First-principles data

r²SCAN+rVV10 predicts that gibbsite Al(OH)3 in P21/c has a phonon free energy at 50 K of 186 meV atom⁻¹, a phonon free energy at 100 K of 186 meV atom⁻¹, a phonon free energy at 200 K of 182 meV atom⁻¹, a phonon free energy at 298 K of 175 meV atom⁻¹, a phonon free energy at 600 K of 129 meV atom⁻¹ and a phonon free energy at 1000 K of 25 meV atom⁻¹. r²SCAN+rVV10 predicts that NbOI2 in C2 has a phonon free energy at 50 K of 36 meV atom⁻¹, a phonon free energy at 100 K of 31 meV atom⁻¹, a phonon free energy at 200 K of 10 meV atom⁻¹, a phonon free energy at 298 K of -21 meV atom⁻¹, a phonon free energy at 600 K of -158 meV atom⁻¹ and a phonon free energy at 1000 K of -398 meV atom⁻¹. r²SCAN predicts that triclinic Ca2P2O7·2H2O has a phonon free energy at 50 K of 141 meV atom⁻¹, a phonon free energy at 100 K of 140 meV atom⁻¹, a phonon free energy at 200 K of 133 meV atom⁻¹, a phonon free energy at 298 K of 121 meV atom⁻¹, a phonon free energy at 600 K of 55 meV atom⁻¹ and a phonon free energy at 1000 K of -79 meV atom⁻¹. r²SCAN predicts that lithium lead oxide (Li4PbO4) in Cmcm has a phonon free energy at 50 K of 71 meV atom⁻¹, a phonon free energy at 100 K of 70 meV atom⁻¹, a phonon free energy at 200 K of 63 meV atom⁻¹, a phonon free energy at 298 K of 49 meV atom⁻¹, a phonon free energy at 600 K of -29 meV atom⁻¹ and a phonon free energy at 1000 K of -187 meV atom⁻¹. r²SCAN+U gives MgFeCr4O8 in Cm a phonon free energy at 50 K of 76 meV atom⁻¹, a phonon free energy at 100 K of 75 meV atom⁻¹, a phonon free energy at 200 K of 70 meV atom⁻¹, a phonon free energy at 298 K of 58 meV atom⁻¹, a phonon free energy at 600 K of -13 meV atom⁻¹ and a phonon free energy at 1000 K of -161 meV atom⁻¹. r²SCAN+rVV10 gives GaGeS in R-3m a phonon free energy at 50 K of 38 meV atom⁻¹, a phonon free energy at 100 K of 34 meV atom⁻¹, a phonon free energy at 200 K of 17 meV atom⁻¹, a phonon free energy at 298 K of -9 meV atom⁻¹, a phonon free energy at 600 K of -133 meV atom⁻¹ and a phonon free energy at 1000 K of -356 meV atom⁻¹. r²SCAN predicts that InGeIrO6 in P-31c has a phonon free energy at 50 K of 72 meV atom⁻¹, a phonon free energy at 100 K of 70 meV atom⁻¹, a phonon free energy at 200 K of 63 meV atom⁻¹, a phonon free energy at 298 K of 48 meV atom⁻¹, a phonon free energy at 600 K of -32 meV atom⁻¹ and a phonon free energy at 1000 K of -193 meV atom⁻¹. r²SCAN+rVV10 predicts that Ba2Zr6BCl17 in I4/m has a phonon free energy at 50 K of 35 meV atom⁻¹, a phonon free energy at 100 K of 31 meV atom⁻¹, a phonon free energy at 200 K of 13 meV atom⁻¹, a phonon free energy at 298 K of -16 meV atom⁻¹, a phonon free energy at 600 K of -147 meV atom⁻¹ and a phonon free energy at 1000 K of -379 meV atom⁻¹. r²SCAN predicts that strontium copper scandium selenide (SrCuScSe3) in Cmcm has a phonon free energy at 50 K of 25 meV atom⁻¹, a phonon free energy at 100 K of 20 meV atom⁻¹, a phonon free energy at 200 K of -2 meV atom⁻¹, a phonon free energy at 298 K of -36 meV atom⁻¹, a phonon free energy at 600 K of -184 meV atom⁻¹ and a phonon free energy at 1000 K of -440 meV atom⁻¹. r²SCAN predicts that Sc2MgGa2 intermetallic in P4/mbm has a phonon free energy at 50 K of 32 meV atom⁻¹, a phonon free energy at 100 K of 29 meV atom⁻¹, a phonon free energy at 200 K of 12 meV atom⁻¹, a phonon free energy at 298 K of -16 meV atom⁻¹, a phonon free energy at 600 K of -145 meV atom⁻¹ and a phonon free energy at 1000 K of -375 meV atom⁻¹. r²SCAN gives potassium beryllium oxide (K2BeO2) in P21/c a phonon free energy at 50 K of 64 meV atom⁻¹, a phonon free energy at 100 K of 61 meV atom⁻¹, a phonon free energy at 200 K of 47 meV atom⁻¹, a phonon free energy at 298 K of 24 meV atom⁻¹, a phonon free energy at 600 K of -81 meV atom⁻¹ and a phonon free energy at 1000 K of -274 meV atom⁻¹. r²SCAN gives AcOCl in P4/nmm a phonon free energy at 50 K of 38 meV atom⁻¹, a phonon free energy at 100 K of 34 meV atom⁻¹, a phonon free energy at 200 K of 16 meV atom⁻¹, a phonon free energy at 298 K of -12 meV atom⁻¹, a phonon free energy at 600 K of -138 meV atom⁻¹ and a phonon free energy at 1000 K of -365 meV atom⁻¹. r²SCAN gives Y6Al2SiS14 in P3 a phonon free energy at 50 K of 42 meV atom⁻¹, a phonon free energy at 100 K of 40 meV atom⁻¹, a phonon free energy at 200 K of 26 meV atom⁻¹, a phonon free energy at 298 K of 2 meV atom⁻¹, a phonon free energy at 600 K of -112 meV atom⁻¹ and a phonon free energy at 1000 K of -321 meV atom⁻¹. r²SCAN predicts that MgGeN2 in Cm has a phonon free energy at 50 K of 82 meV atom⁻¹, a phonon free energy at 100 K of 82 meV atom⁻¹, a phonon free energy at 200 K of 76 meV atom⁻¹, a phonon free energy at 298 K of 65 meV atom⁻¹, a phonon free energy at 600 K of -3 meV atom⁻¹ and a phonon free energy at 1000 K of -147 meV atom⁻¹. r²SCAN gives calcium palladium platinum oxide (CaPdPt2O6) in Cmmm a phonon free energy at 50 K of 72 meV atom⁻¹, a phonon free energy at 100 K of 71 meV atom⁻¹, a phonon free energy at 200 K of 63 meV atom⁻¹, a phonon free energy at 298 K of 49 meV atom⁻¹, a phonon free energy at 600 K of -30 meV atom⁻¹ and a phonon free energy at 1000 K of -190 meV atom⁻¹. r²SCAN+rVV10 predicts that BaAg2GeSe2S2 in C2 has a phonon free energy at 50 K of 26 meV atom⁻¹, a phonon free energy at 100 K of 19 meV atom⁻¹, a phonon free energy at 200 K of -7 meV atom⁻¹, a phonon free energy at 298 K of -44 meV atom⁻¹, a phonon free energy at 600 K of -201 meV atom⁻¹ and a phonon free energy at 1000 K of -468 meV atom⁻¹. r²SCAN+U+rVV10 gives In2CrTiF8 in P-1 a phonon free energy at 50 K of 46 meV atom⁻¹, a phonon free energy at 100 K of 43 meV atom⁻¹, a phonon free energy at 200 K of 27 meV atom⁻¹, a phonon free energy at 298 K of 2 meV atom⁻¹, a phonon free energy at 600 K of -115 meV atom⁻¹ and a phonon free energy at 1000 K of -327 meV atom⁻¹. r²SCAN+U gives CaMo3(BO3)4 in C2 a phonon free energy at 50 K of 98 meV atom⁻¹, a phonon free energy at 100 K of 97 meV atom⁻¹, a phonon free energy at 200 K of 90 meV atom⁻¹, a phonon free energy at 298 K of 77 meV atom⁻¹, a phonon free energy at 600 K of 8 meV atom⁻¹ and a phonon free energy at 1000 K of -134 meV atom⁻¹. r²SCAN+rVV10 gives SbSiSe3 in R-3 a phonon free energy at 50 K of 30 meV atom⁻¹, a phonon free energy at 100 K of 25 meV atom⁻¹, a phonon free energy at 200 K of 1 meV atom⁻¹, a phonon free energy at 298 K of -32 meV atom⁻¹, a phonon free energy at 600 K of -179 meV atom⁻¹ and a phonon free energy at 1000 K of -432 meV atom⁻¹. r²SCAN+rVV10 predicts that BaAgAuGeS4 in C2 has a phonon free energy at 50 K of 31 meV atom⁻¹, a phonon free energy at 100 K of 25 meV atom⁻¹, a phonon free energy at 200 K of 2 meV atom⁻¹, a phonon free energy at 298 K of -32 meV atom⁻¹, a phonon free energy at 600 K of -177 meV atom⁻¹ and a phonon free energy at 1000 K of -429 meV atom⁻¹. r²SCAN predicts that Ba3Rh2ZrO9 in P63/mmc has a phonon free energy at 50 K of 55 meV atom⁻¹, a phonon free energy at 100 K of 53 meV atom⁻¹, a phonon free energy at 200 K of 41 meV atom⁻¹, a phonon free energy at 298 K of 21 meV atom⁻¹, a phonon free energy at 600 K of -79 meV atom⁻¹ and a phonon free energy at 1000 K of -269 meV atom⁻¹. r²SCAN gives olivine-type CaYGaO4 in Pnma a phonon free energy at 50 K of 63 meV atom⁻¹, a phonon free energy at 100 K of 61 meV atom⁻¹, a phonon free energy at 200 K of 53 meV atom⁻¹, a phonon free energy at 298 K of 36 meV atom⁻¹, a phonon free energy at 600 K of -51 meV atom⁻¹ and a phonon free energy at 1000 K of -223 meV atom⁻¹. r²SCAN+U predicts that Sr2CoO2Cl2 in I4/mmm has a phonon free energy at 50 K of 40 meV atom⁻¹, a phonon free energy at 100 K of 37 meV atom⁻¹, a phonon free energy at 200 K of 21 meV atom⁻¹, a phonon free energy at 298 K of -5 meV atom⁻¹, a phonon free energy at 600 K of -125 meV atom⁻¹ and a phonon free energy at 1000 K of -343 meV atom⁻¹. r²SCAN predicts that magnesium beryllium selenide (MgBeSe2) in Cm has a phonon free energy at 50 K of 45 meV atom⁻¹, a phonon free energy at 100 K of 43 meV atom⁻¹, a phonon free energy at 200 K of 28 meV atom⁻¹, a phonon free energy at 298 K of 4 meV atom⁻¹, a phonon free energy at 600 K of -109 meV atom⁻¹ and a phonon free energy at 1000 K of -316 meV atom⁻¹. r²SCAN+rVV10 gives Ba2SnTe2S2 in P21/m a phonon free energy at 50 K of 22 meV atom⁻¹, a phonon free energy at 100 K of 15 meV atom⁻¹, a phonon free energy at 200 K of -14 meV atom⁻¹, a phonon free energy at 298 K of -54 meV atom⁻¹, a phonon free energy at 600 K of -220 meV atom⁻¹ and a phonon free energy at 1000 K of -499 meV atom⁻¹. r²SCAN gives strontium rhodium oxide (Sr2RhO4) in I41/acd a phonon free energy at 50 K of 52 meV atom⁻¹, a phonon free energy at 100 K of 50 meV atom⁻¹, a phonon free energy at 200 K of 37 meV atom⁻¹, a phonon free energy at 298 K of 16 meV atom⁻¹, a phonon free energy at 600 K of -87 meV atom⁻¹ and a phonon free energy at 1000 K of -281 meV atom⁻¹. r²SCAN predicts that SrYO(BO3) in Pnma has a phonon free energy at 50 K of 80 meV atom⁻¹, a phonon free energy at 100 K of 79 meV atom⁻¹, a phonon free energy at 200 K of 69 meV atom⁻¹, a phonon free energy at 298 K of 53 meV atom⁻¹, a phonon free energy at 600 K of -30 meV atom⁻¹ and a phonon free energy at 1000 K of -194 meV atom⁻¹. r²SCAN+rVV10 predicts that PdGeSeS2 in C2/m has a phonon free energy at 50 K of 39 meV atom⁻¹, a phonon free energy at 100 K of 35 meV atom⁻¹, a phonon free energy at 200 K of 18 meV atom⁻¹, a phonon free energy at 298 K of -9 meV atom⁻¹, a phonon free energy at 600 K of -133 meV atom⁻¹ and a phonon free energy at 1000 K of -356 meV atom⁻¹. r²SCAN+U predicts that NaFePO4 in Pnma has a phonon free energy at 50 K of 81 meV atom⁻¹, a phonon free energy at 100 K of 80 meV atom⁻¹, a phonon free energy at 200 K of 72 meV atom⁻¹, a phonon free energy at 298 K of 57 meV atom⁻¹, a phonon free energy at 600 K of -23 meV atom⁻¹ and a phonon free energy at 1000 K of -181 meV atom⁻¹. r²SCAN+rVV10 gives AlSiS3 in P-31m a phonon free energy at 50 K of 54 meV atom⁻¹, a phonon free energy at 100 K of 53 meV atom⁻¹, a phonon free energy at 200 K of 43 meV atom⁻¹, a phonon free energy at 298 K of 24 meV atom⁻¹, a phonon free energy at 600 K of -71 meV atom⁻¹ and a phonon free energy at 1000 K of -254 meV atom⁻¹. r²SCAN gives strontium silver arsenide (SrAgAs) in P-62m a phonon free energy at 50 K of 19 meV atom⁻¹, a phonon free energy at 100 K of 12 meV atom⁻¹, a phonon free energy at 200 K of -16 meV atom⁻¹, a phonon free energy at 298 K of -56 meV atom⁻¹, a phonon free energy at 600 K of -222 meV atom⁻¹ and a phonon free energy at 1000 K of -503 meV atom⁻¹. r²SCAN gives Chevrel phase CaMo6S8 a phonon free energy at 50 K of 43 meV atom⁻¹, a phonon free energy at 100 K of 40 meV atom⁻¹, a phonon free energy at 200 K of 25 meV atom⁻¹, a phonon free energy at 298 K of 2 meV atom⁻¹, a phonon free energy at 600 K of -112 meV atom⁻¹ and a phonon free energy at 1000 K of -322 meV atom⁻¹.